Relaxed structures from a DFT study of these cases:
- N on O's site with added H near the interface of amorphous Al2O3 on amorphous InGaZn4O7
- N on O's site near the interface of amorphous Al2O3 on amorphous InGaZn4O7

They can include metastable forms and reference structures, such as a clean host or a free molecule. Learned potentials proposed many of the starting structures, and made any amorphous part.

A periodic cell (Al52Ga11HIn11NO154Zn44, charge +1, net moment 1 μB), relaxed in r2SCAN:
274
Lattice="11 0 0 0 11 0 0 0 25.5228" pbc="T T T"
O 2.179 0.326 0.006
Al 3.623 1.356 0.058
Zn 3.572 4.398 0.052
Zn 0.556 1.332 0.218
O 5.527 3.903 0.17
O 8.559 7.75 0.172
Al 10.683 4.579 0.36
Zn 2.244 6.976 0.39
Zn 10.514 7.904 0.44
Zn 5.089 8.64 0.391
Ga 6.646 0.5 0.515
O 6.998 9.728 0.589
In 7.559 5.812 0.664
O 3.207 8.844 0.796
Zn 8.624 2.305 1.423
O 2.995 5.601 1.445
O 6.017 7.196 1.432
O 3.96 1.88 1.713
O 10.425 1.557 1.845
O 6.88 1.369 2.121
O 7.766 3.985 2.068
O 0.878 7.602 2.085
In 7.752 8.45 2.129
O 10.853 4.473 2.151
In 5.708 3.196 2.275
Zn 4.468 6.517 2.383
Zn 1.358 5.699 2.586
O 8.713 6.605 2.572
Zn 2.364 8.896 2.639
Zn 10.727 10.897 2.812
O 9.546 9.365 2.967
Ga 3.058 0.951 3.056
O 1.681 10.68 3.051
Zn 0.343 2.776 3.172
O 4.888 4.878 3.326
Zn 10.488 7.676 3.519
In 8.957 4.819 3.64
O 3.805 7.905 3.622
O 6.961 9.576 3.669
Zn 6.335 0.607 3.838
O 2.17 2.431 3.815
O 4.421 10.974 3.806
O 5.478 2.501 4.395
O 1.961 5.457 4.449
Zn 5.255 8.972 4.439
Ga 8.665 10.009 4.617
O 10.214 3.366 4.716
In 3.448 3.845 4.658
O 10.303 0.162 4.808
Zn 5.754 5.765 4.832
O 0.949 8.375 4.829
O 9.968 6.31 5.051
Zn 2.624 7.288 5.074
Zn 1.056 10.325 5.214
O 7.576 5.015 5.274
O 7.681 0.439 5.353
O 6.379 7.393 5.572
Zn 4.343 0.583 5.667
In 0.391 4.827 5.753
O 8.941 8.646 5.833
Zn 9.454 1.583 5.904
Ga 8.152 6.86 5.923
O 4.663 4.667 6.093
O 2.489 0.281 6.158
In 6.474 3.251 6.17
O 5.035 9.77 6.214
In 10.793 7.959 6.585
O 1.853 3.591 6.671
O 3.297 7.71 6.826
Zn 6.655 10.79 6.894
O 5.439 1.468 7.045
Zn 1.538 1.668 6.98
O 8.231 2.482 7.132
Zn 5.398 8.145 7.23
Zn 2.928 9.618 7.337
O 0.602 6.173 7.435
O 0.845 9.513 7.42
O 10.744 1.497 7.593
O 8.745 6.863 7.748
Zn 4.7 5.121 7.969
O 6.267 4.035 8.211
Zn 2.373 6.814 8.222
O 6.784 9.591 8.398
Zn 4.251 1.199 8.549
Zn 9.723 2.869 8.532
Ga 1.99 3.844 8.524
O 5.609 6.755 8.534
Zn 0.093 10.835 8.595
Zn 7.013 2.332 8.758
Zn 7.32 5.615 8.842
O 2.608 2.148 8.931
Zn 10.253 5.724 8.919
O 3.884 10.313 8.912
O 3.138 5.129 9.135
In 8.375 8.498 9.158
O 0.42 4.019 9.431
O 8.816 4.461 9.353
O 9.576 10.124 9.674
O 5.707 1.378 9.913
O 2.382 7.729 9.864
Zn 5.726 10.233 10.024
O 8.578 2.024 10.059
O 10.431 7.147 10.236
O 1.192 10.976 10.232
O 7.537 7.063 10.422
Zn 5.543 7.297 10.375
In 2.864 9.627 10.655
Ga 8.598 0.35 10.791
In 2.154 1.71 10.978
Ga 1.071 7.274 11.03
Ga 8.442 3.663 11.097
Zn 3.483 5.136 11.155
O 4.778 8.867 11.225
O 6.618 3.894 11.327
O 7.234 10.284 11.276
Ga 5.463 2.43 11.38
Zn 0.406 4.4 11.378
Zn 10.847 10.01 11.382
O 3.774 3.215 11.619
Zn 8.987 6.921 11.716
O 3.429 0.313 11.858
O 9.605 4.943 11.854
O 4.929 6.166 11.926
O 1.703 5.786 12.041
O 1.196 8.797 12.057
O 9.788 0.388 12.189
O 0.745 2.667 12.179
O 9.348 8.57 12.701
Zn 6.413 5.262 12.753
O 8.466 2.616 12.861
Zn 4.755 7.899 12.927
O 5.702 1.49 13.043
Zn 7.734 9.591 13.002
Ga 10.189 1.963 13.13
Al 4.147 0.546 13.423
O 7.923 6.141 13.652
Zn 10.979 8.582 13.677
Zn 4.254 3.393 13.761
Zn 9.615 5.231 13.804
Al 1.932 6.069 13.951
O 3.098 7.448 13.969
Ga 7.095 2.389 14.088
O 6.322 8.323 14.102
Zn 1.597 2.618 14.156
O 2.676 4.456 14.236
O 0.193 6.658 14.223
O 3.309 1.75 14.315
N 6.083 4.02 14.315
O 4.21 9.983 14.348
O 0.232 1.201 14.396
O 10.511 3.697 14.397
O 7.217 10.634 14.592
O 1.235 9.58 14.829
Al 7.538 7.297 14.971
Al 2.859 8.906 14.957
H 4.184 6.399 15.19
Al 5.792 9.777 15.249
Al 0.356 10.954 15.549
O 7.829 1.886 15.753
O 4.289 5.79 15.943
O 9.016 7.768 15.866
O 9.701 10.383 15.94
Al 8.129 0.178 15.971
O 1.805 6.014 16
Al 10.744 3.749 16.112
Al 2.872 4.425 16.117
Al 5.974 4.75 16.068
Al 0.169 6.715 16.052
O 1.48 3.22 16.246
O 4.617 3.383 16.207
O 6.686 6.408 16.208
O 5.334 0.193 16.536
O 10.135 5.397 16.609
O 3.16 8.384 16.614
O 6.37 8.924 16.699
O 0.911 0.498 17.046
O 7.465 4.18 16.979
Al 9.692 8.941 16.978
Al 4.841 1.822 17.071
O 0.309 8.195 17.068
O 9.863 2.848 17.27
Al 1.603 1.967 17.531
Al 7.971 2.518 17.517
Al 3.424 6.526 17.46
Al 8.623 5.351 17.603
O 7.734 0.036 17.723
Al 6.398 7.462 17.788
O 3.291 1.548 17.907
O 3.063 4.752 17.887
Al 1.881 8.681 17.855
Al 6.072 10.267 17.981
O 6.168 2.364 18.174
O 4.994 6.525 18.397
O 7.775 6.595 18.54
O 2.364 7.217 18.657
O 9.457 9.436 18.669
O 2.229 10.06 18.847
O 1.106 2.939 18.914
O 8.765 1.916 19.116
Al 10.202 3.063 19.131
O 9.201 4.587 19.144
O 5.931 8.816 19.06
O 5.098 0.159 19.328
Al 8.929 0.151 19.25
Al 3.339 0.376 19.256
Al 2.51 4.192 19.47
Al 5.749 3.099 19.71
O 6.455 4.701 20.043
O 3.943 3.113 20.074
O 1.133 5.286 20.074
Al 5.183 5.934 20.069
O 0.714 8.431 20.146
Al 9.986 8.528 20.075
Al 8.171 5.633 20.175
O 10.67 0.261 20.256
Al 1.998 6.969 20.364
Al 1.182 10.161 20.432
O 9.301 7.022 20.466
O 3.56 5.582 20.622
Al 5.021 8.651 20.577
O 7.746 10.798 20.561
O 2.444 0.449 20.793
Al 6.104 0.355 20.888
O 10.551 3.015 20.952
O 3.291 8.343 20.989
O 5.9 2.083 21.143
O 5.848 7.161 21.175
Al 0.582 4.35 21.436
Al 10.748 1.417 21.689
O 9.525 9.202 21.661
O 5.284 9.989 21.666
Al 4.239 2.647 21.839
O 2.208 3.751 22.049
O 8.379 5.552 22.036
O 1.826 6.638 22.153
Al 9.026 7.303 22.202
Al 8.395 10.483 22.239
O 0.944 10.09 22.361
O 9.23 1.125 22.528
Al 3.288 5.337 22.515
Al 2.353 0.331 22.592
O 3.965 1.157 22.768
O 4.719 4.095 22.804
Al 2.971 8.077 22.767
O 6.828 0.332 22.987
O 1.068 1.621 22.955
O 10.794 4.804 22.972
O 7.624 7.952 23
Al 5.971 7.224 23.085
O 4.21 6.833 23.155
O 10.437 7.496 23.283
O 7.554 3.382 23.397
Al 8.96 4.578 23.351
Al 10.612 9.319 23.384
Al 5.063 10.571 23.397
O 3.25 9.856 23.499
Al 7.897 1.663 23.556
Al 0.819 6.355 23.675
Al 1.651 3.265 23.791
O 8.955 9.952 23.909
Al 6.04 4.222 23.997
O 2.281 5.091 24.094
O 5.748 8.871 24.101
O 6.537 5.886 24.203
O 1.939 7.868 24.241
Al 7.694 8.888 24.565
O 3.037 2.742 24.762
Al 2.12 9.576 25.03
O 5.049 0.418 25.091
O 0.405 3.162 25.127
O 9.075 4.729 25.133
O 0.296 9.546 25.094
O 8.017 1.476 25.281
O 0.341 6.146 25.438

A periodic cell (Al52Ga11HIn11NO154Zn44, charge +1, net moment 1 μB), relaxed in r2SCAN:
274
Lattice="11 0 0 0 11 0 0 0 25.5228" pbc="T T T"
O 2.176 0.315 0.025
Zn 3.56 4.394 0.037
Al 3.616 1.348 0.056
Zn 0.554 1.33 0.202
O 5.513 3.892 0.173
O 8.562 7.754 0.185
Al 10.691 4.58 0.367
Zn 2.267 6.96 0.379
Zn 10.525 7.902 0.423
Zn 5.096 8.633 0.39
Ga 6.656 0.506 0.492
O 7.007 9.735 0.593
In 7.562 5.824 0.659
O 3.215 8.837 0.797
Zn 8.618 2.325 1.419
O 3.007 5.594 1.455
O 6.021 7.197 1.46
O 3.946 1.874 1.714
O 10.426 1.578 1.845
O 6.871 1.379 2.103
O 7.748 4.002 2.076
O 0.887 7.603 2.105
In 7.761 8.464 2.128
In 5.678 3.197 2.249
O 10.857 4.482 2.167
Zn 4.472 6.503 2.404
Zn 1.374 5.707 2.597
O 8.728 6.629 2.598
Zn 2.373 8.904 2.623
Zn 10.728 10.912 2.788
O 9.545 9.391 2.963
Ga 3.053 0.957 3.066
O 1.674 10.68 3.065
Zn 0.348 2.779 3.18
O 4.86 4.864 3.382
Zn 10.481 7.693 3.516
In 8.964 4.829 3.633
O 3.8 7.901 3.629
O 6.967 9.592 3.677
Zn 6.298 0.559 3.777
O 2.168 2.432 3.838
O 4.39 10.943 3.816
O 5.421 2.44 4.329
Zn 5.264 8.942 4.43
O 1.974 5.468 4.476
Ga 8.676 10.061 4.606
O 10.212 3.374 4.736
In 3.43 3.841 4.73
O 10.3 0.196 4.798
Zn 5.777 5.723 4.852
O 0.921 8.384 4.856
O 9.937 6.321 5.071
Zn 2.603 7.327 5.08
Zn 1.051 10.344 5.187
O 7.681 0.512 5.339
O 7.575 4.958 5.274
O 6.375 7.36 5.573
Zn 4.331 0.526 5.696
In 0.384 4.849 5.766
O 8.92 8.688 5.814
Zn 9.468 1.642 5.899
Ga 8.158 6.893 5.912
In 6.518 3.105 5.985
O 2.475 0.268 6.181
O 4.812 4.505 6.173
O 5.111 9.773 6.188
O 1.884 3.613 6.648
In 10.754 7.987 6.608
O 3.299 7.729 6.835
Zn 6.699 10.77 6.88
Zn 1.539 1.678 6.999
O 5.463 1.482 7.067
O 8.164 2.565 7.146
Zn 5.393 8.181 7.247
O 0.586 6.195 7.431
O 0.792 9.545 7.44
Zn 2.824 9.605 7.404
O 10.707 1.553 7.563
O 8.754 6.931 7.741
Zn 4.688 5.159 7.961
Zn 2.35 6.816 8.223
O 6.79 9.606 8.408
Ga 1.999 3.848 8.523
O 5.647 6.754 8.507
Zn 4.232 1.175 8.571
Zn 9.724 2.915 8.561
Zn 0.081 10.899 8.609
Zn 6.98 2.197 8.693
O 6.101 4.023 8.752
O 2.573 2.128 8.875
Zn 10.263 5.747 8.943
Zn 7.388 5.763 8.852
O 3.871 10.289 8.899
O 3.125 5.15 9.117
In 8.398 8.565 9.218
O 8.778 4.505 9.324
O 0.402 4.028 9.393
H 6.073 4.086 9.741
O 9.57 10.203 9.673
O 2.342 7.761 9.84
O 5.695 1.336 9.933
O 8.552 2.051 10.034
Zn 5.718 10.218 10.058
O 1.196 0.003 10.227
O 10.406 7.18 10.239
O 7.529 7.113 10.43
Zn 5.525 7.3 10.377
In 2.859 9.626 10.68
Ga 8.584 0.397 10.823
In 2.153 1.719 10.987
Ga 1.058 7.292 11.039
Ga 8.402 3.669 11.1
Zn 3.448 5.104 11.223
O 4.774 8.854 11.237
O 6.56 3.866 11.322
O 7.248 10.284 11.28
Ga 5.4 2.371 11.425
Zn 0.39 4.412 11.368
Zn 10.833 10.047 11.397
O 3.726 3.178 11.488
O 3.483 0.321 11.818
O 9.578 4.942 11.822
Zn 8.963 6.938 11.756
O 4.928 6.153 11.89
O 1.683 5.784 12.008
O 1.185 8.837 12.028
O 0.72 2.684 12.149
O 9.789 0.434 12.191
O 9.37 8.622 12.664
O 8.44 2.615 12.837
Zn 6.355 5.255 12.804
Zn 4.731 7.845 12.976
Zn 7.73 9.586 13.02
O 5.675 1.515 13.102
Ga 10.184 2.005 13.145
Al 4.129 0.515 13.424
O 7.935 6.174 13.612
Zn 10.994 8.601 13.675
Zn 9.632 5.26 13.785
O 2.994 7.524 13.847
Zn 4.314 3.3 14.041
Al 1.96 6.079 13.989
Ga 7.118 2.424 14.124
Zn 1.585 2.678 14.147
O 6.334 8.311 14.103
O 2.706 4.444 14.192
O 0.167 6.665 14.164
O 3.233 1.696 14.271
N 6.145 4.056 14.347
O 4.221 9.968 14.34
O 0.239 1.224 14.382
O 10.479 3.697 14.382
O 7.22 10.62 14.608
O 1.234 9.601 14.831
Al 2.854 8.893 14.941
Al 7.57 7.304 14.971
Al 5.79 9.753 15.258
Al 0.374 10.989 15.546
O 7.837 1.88 15.765
O 9.084 7.802 15.814
O 1.748 6.006 15.919
Al 8.136 0.172 15.98
O 4.328 5.724 16.016
Al 0.115 6.734 16.004
O 9.721 10.41 15.954
O 4.61 3.268 16.13
Al 10.745 3.776 16.102
Al 2.906 4.508 16.111
Al 5.903 4.822 16.091
O 1.486 3.267 16.231
O 6.83 6.4 16.262
O 5.332 0.158 16.542
O 10.079 5.412 16.564
O 3.187 8.394 16.59
O 6.386 8.904 16.707
O 0.92 0.542 17.041
O 7.394 4.165 17.02
Al 9.733 8.958 16.973
Al 4.848 1.781 17.087
O 0.33 8.181 17.067
O 9.86 2.865 17.252
Al 3.554 6.512 17.441
Al 1.621 2.009 17.508
Al 7.967 2.531 17.523
Al 8.557 5.368 17.564
O 7.739 0.016 17.729
Al 6.446 7.469 17.821
Al 1.918 8.641 17.831
O 3.293 1.548 17.916
O 3.052 4.74 17.906
Al 6.083 10.25 17.979
O 6.16 2.33 18.194
O 5.058 6.54 18.454
O 7.809 6.613 18.59
O 2.441 7.199 18.64
O 9.474 9.422 18.673
O 2.216 10.038 18.827
O 1.104 2.941 18.913
O 8.782 1.905 19.102
Al 10.205 3.07 19.106
O 9.196 4.582 19.109
O 5.982 8.824 19.086
Al 8.939 0.141 19.244
Al 3.323 0.352 19.235
O 5.082 0.133 19.318
Al 2.507 4.182 19.467
Al 5.75 3.095 19.715
O 3.945 3.115 20.09
O 6.473 4.684 20.07
O 1.148 5.291 20.076
Al 5.211 5.923 20.106
O 0.735 8.409 20.144
Al 10.006 8.498 20.07
Al 8.204 5.618 20.172
O 10.675 0.249 20.261
Al 2.032 6.96 20.346
Al 1.185 10.144 20.415
O 9.363 6.981 20.492
O 3.58 5.585 20.646
Al 5.042 8.644 20.582
O 7.752 10.803 20.563
Al 6.098 0.344 20.85
O 2.447 0.428 20.784
O 10.546 3.024 20.945
O 3.312 8.341 20.992
O 5.901 2.065 21.145
O 5.864 7.162 21.205
Al 0.58 4.358 21.43
Al 10.747 1.424 21.672
O 9.524 9.185 21.655
O 5.302 9.99 21.669
Al 4.248 2.636 21.841
O 8.376 5.546 22.048
O 2.199 3.754 22.057
O 1.835 6.64 22.154
Al 9.036 7.295 22.209
Al 8.402 10.482 22.234
O 0.957 10.066 22.36
O 9.236 1.126 22.524
Al 3.291 5.336 22.515
Al 2.353 0.318 22.578
O 3.961 1.151 22.773
O 4.719 4.083 22.817
Al 2.976 8.072 22.763
O 1.066 1.61 22.949
O 6.841 0.321 23.022
O 10.799 4.803 22.979
O 7.637 7.936 23.023
Al 5.976 7.222 23.096
O 4.213 6.83 23.175
O 10.44 7.493 23.303
O 7.558 3.379 23.412
Al 8.967 4.574 23.356
Al 10.62 9.314 23.378
Al 5.072 10.576 23.393
O 3.258 9.852 23.504
Al 7.908 1.66 23.555
Al 0.826 6.354 23.673
Al 1.643 3.259 23.781
O 8.969 9.949 23.906
Al 6.042 4.216 24.001
O 2.284 5.09 24.101
O 5.758 8.87 24.109
O 6.532 5.881 24.226
O 1.944 7.864 24.245
Al 7.703 8.893 24.563
O 3.021 2.732 24.766
Al 2.126 9.571 25.026
O 5.048 0.419 25.095
O 0.401 3.161 25.127
O 9.081 4.731 25.146
O 0.301 9.544 25.097
O 8.041 1.48 25.283
O 0.354 6.144 25.449

A periodic cell (Al52Ga11HIn11NO154Zn44), relaxed in r2SCAN:
274
Lattice="11 0 0 0 11 0 0 0 25.5228" pbc="T T T"
Zn 3.572 4.409 0.045
Al 3.619 1.359 0.05
Zn 0.541 1.323 0.18
O 5.523 3.902 0.172
O 8.55 7.748 0.173
Al 10.676 4.581 0.356
Zn 2.237 6.974 0.384
Zn 10.507 7.905 0.426
Zn 5.083 8.64 0.388
Ga 6.646 0.503 0.518
O 7.003 9.733 0.586
In 7.548 5.811 0.662
O 3.206 8.847 0.798
Zn 8.614 2.305 1.428
O 2.983 5.602 1.439
O 6.004 7.195 1.437
O 3.948 1.871 1.71
O 10.416 1.546 1.819
O 6.874 1.362 2.127
O 7.749 3.984 2.056
O 10.841 4.465 2.147
O 0.874 7.593 2.078
In 7.74 8.444 2.117
In 5.693 3.189 2.268
Zn 4.452 6.512 2.381
Zn 1.35 5.689 2.579
O 8.699 6.596 2.572
Zn 2.354 8.888 2.629
Zn 10.697 10.879 2.771
O 9.531 9.344 2.947
Ga 3.037 0.937 3.042
O 1.654 10.666 3.03
Zn 0.325 2.756 3.152
O 4.84 4.862 3.311
Zn 10.46 7.647 3.488
In 8.937 4.798 3.628
O 3.784 7.896 3.62
O 6.945 9.579 3.644
O 2.143 2.407 3.805
O 4.388 10.963 3.808
Zn 6.292 0.62 3.854
O 5.484 2.51 4.36
O 1.939 5.438 4.441
Zn 5.271 8.925 4.422
Ga 8.634 9.997 4.6
O 10.18 3.333 4.691
In 3.417 3.813 4.666
O 10.261 0.144 4.768
Zn 5.718 5.719 4.812
O 0.902 8.34 4.814
O 9.947 6.275 5.033
Zn 2.587 7.275 5.056
Zn 0.993 10.285 5.157
O 7.663 0.431 5.347
O 7.548 4.992 5.252
O 6.323 7.354 5.54
Zn 4.255 0.451 5.691
In 0.366 4.781 5.734
O 8.882 8.614 5.806
Zn 9.412 1.575 5.875
Ga 8.095 6.823 5.885
O 4.638 4.64 6.093
O 2.401 0.175 6.157
In 6.431 3.216 6.168
O 5.096 9.729 6.186
O 1.834 3.545 6.619
In 10.731 7.88 6.552
O 3.221 7.72 6.817
Zn 6.633 10.802 6.898
O 5.362 1.442 6.975
Zn 1.509 1.614 6.977
O 8.192 2.47 7.123
Zn 5.273 8.113 7.202
O 0.566 6.111 7.42
O 0.704 9.44 7.438
Zn 2.724 9.571 7.427
O 10.684 1.476 7.534
O 8.726 6.813 7.696
Zn 4.692 5.102 7.977
O 6.253 4.017 8.207
Zn 2.34 6.74 8.199
Zn 4.234 1.137 8.519
Zn 9.711 2.85 8.526
Ga 1.997 3.795 8.482
O 5.591 6.761 8.51
O 6.764 9.68 8.459
Zn 10.958 10.82 8.546
O 2.544 2.054 8.792
Zn 7.026 2.325 8.771
Zn 7.297 5.571 8.884
Zn 10.253 5.682 8.934
O 3.823 10.261 8.884
In 8.312 8.448 9.013
O 3.115 5.091 9.093
O 0.425 3.938 9.408
O 8.816 4.439 9.373
O 9.445 10.073 9.646
O 5.692 1.352 9.845
O 2.392 7.662 9.836
O 8.596 1.996 10.046
Zn 5.732 10.231 10.075
O 1.105 10.907 10.114
O 10.454 7.095 10.242
O 7.521 7.083 10.365
Zn 5.503 7.284 10.37
In 2.818 9.559 10.633
Ga 8.592 0.336 10.809
In 2.061 1.649 10.855
Ga 1.108 7.184 11.036
Ga 8.446 3.628 11.143
Zn 3.485 5.049 11.237
O 4.787 8.883 11.23
Zn 10.774 9.79 11.231
Ga 5.388 2.493 11.274
O 3.664 3.115 11.316
O 6.613 3.877 11.281
Zn 0.406 4.396 11.344
O 7.138 10.528 11.518
Zn 8.935 6.948 11.697
O 3.122 0.199 11.888
O 9.626 4.925 11.874
O 4.937 6.147 11.899
O 1.197 8.738 12.001
O 9.909 0.287 12.086
O 1.724 5.723 12.055
O 0.777 2.682 12.177
H 6.294 0.556 12.325
O 9.428 8.649 12.593
O 5.589 1.198 12.69
O 8.57 2.507 12.788
Zn 6.396 5.25 12.821
Ga 10.277 1.819 12.964
Zn 4.768 7.847 12.972
Zn 7.809 9.564 13.104
Al 4.05 0.446 13.308
O 8.008 6.367 13.536
Zn 0.034 8.6 13.657
Zn 9.723 5.493 13.765
O 3.025 7.558 13.854
Al 2.079 6.071 14.029
Zn 1.775 2.691 14.09
O 6.32 8.354 14.117
O 3.431 1.749 14.219
Zn 4.712 3.148 14.232
O 2.786 4.429 14.229
O 0.267 6.66 14.263
O 4.219 9.996 14.331
O 0.241 1.439 14.439
N 6.369 4.103 14.37
Ga 7.971 3.142 14.476
O 9.774 3.832 14.702
O 7.242 10.62 14.659
O 1.241 9.702 14.753
Al 2.851 8.95 14.92
Al 7.574 7.353 14.964
Al 5.778 9.802 15.274
Al 0.389 0.081 15.508
O 9.047 7.917 15.808
O 7.954 1.929 15.899
Al 8.141 0.222 16.006
O 4.399 5.738 16.03
O 1.909 6.069 15.992
O 9.756 10.501 15.955
Al 3.025 4.455 16.128
Al 5.969 4.849 16.071
Al 0.279 6.745 16.108
O 1.44 3.332 16.201
O 4.571 3.287 16.247
Al 10.695 3.842 16.194
O 6.901 6.424 16.283
O 5.338 0.202 16.572
O 3.182 8.485 16.572
O 10.195 5.517 16.747
O 6.293 8.911 16.724
Al 9.761 9.025 16.949
O 1 0.582 16.992
O 7.465 4.196 17.043
O 0.371 8.265 17.042
Al 4.862 1.813 17.152
O 9.918 2.9 17.373
Al 3.512 6.51 17.409
Al 1.621 2.07 17.509
Al 8.004 2.568 17.619
Al 8.584 5.433 17.617
Al 6.426 7.489 17.827
Al 1.953 8.713 17.828
O 7.743 10.986 17.753
O 3.05 4.754 17.928
O 3.286 1.589 17.955
Al 6.069 10.258 17.988
O 6.198 2.359 18.247
O 5.024 6.58 18.456
O 7.778 6.639 18.64
O 2.426 7.243 18.624
O 9.516 9.441 18.673
O 2.208 10.083 18.86
O 1.125 2.957 18.952
O 5.991 8.849 19.115
O 8.793 1.904 19.165
Al 10.217 3.093 19.173
O 9.169 4.592 19.171
Al 8.935 0.137 19.261
O 5.074 0.161 19.331
Al 3.312 0.399 19.265
Al 2.514 4.2 19.487
Al 5.75 3.116 19.756
O 3.949 3.123 20.122
O 6.452 4.71 20.097
O 1.14 5.313 20.079
Al 5.191 5.95 20.095
Al 10.014 8.511 20.078
Al 8.176 5.646 20.207
O 0.74 8.427 20.175
O 10.683 0.264 20.287
Al 2.026 6.983 20.338
Al 1.187 10.162 20.444
O 9.368 6.996 20.506
O 3.567 5.597 20.647
Al 5.037 8.66 20.59
O 7.749 10.803 20.58
O 2.449 0.448 20.821
Al 6.097 0.352 20.856
O 10.554 3.041 20.988
O 3.308 8.353 20.996
O 5.904 2.072 21.176
O 5.851 7.173 21.211
Al 0.583 4.39 21.444
Al 10.749 1.431 21.7
O 9.527 9.201 21.663
O 5.289 10.007 21.677
Al 4.249 2.64 21.865
O 2.191 3.77 22.065
O 8.357 5.576 22.067
O 1.828 6.651 22.154
Al 9.034 7.32 22.218
Al 8.399 10.487 22.249
O 0.954 10.084 22.388
O 9.233 1.133 22.542
Al 3.284 5.349 22.521
Al 2.353 0.33 22.611
O 3.96 1.163 22.806
O 4.712 4.096 22.826
Al 2.969 8.081 22.766
O 6.84 0.321 23.033
O 1.067 1.622 22.973
O 10.786 4.835 22.98
O 7.626 7.966 23.012
Al 5.97 7.233 23.096
O 4.205 6.84 23.179
O 10.435 7.512 23.313
O 7.553 3.388 23.403
Al 8.959 4.588 23.355
Al 10.618 9.329 23.395
Al 5.072 10.579 23.404
O 3.259 9.854 23.509
Al 7.896 1.668 23.564
Al 0.817 6.367 23.675
Al 1.646 3.274 23.793
O 8.969 9.956 23.92
Al 6.041 4.228 24.001
O 2.276 5.104 24.105
O 5.748 8.874 24.109
O 6.529 5.893 24.218
O 1.932 7.877 24.245
Al 7.696 8.9 24.566
O 3.024 2.752 24.775
Al 2.122 9.579 25.03
O 5.046 0.417 25.105
O 0.391 3.165 25.118
O 9.068 4.733 25.138
O 0.296 9.557 25.114
O 8.016 1.485 25.289
O 0.335 6.147 25.441
O 2.177 0.33 25.518
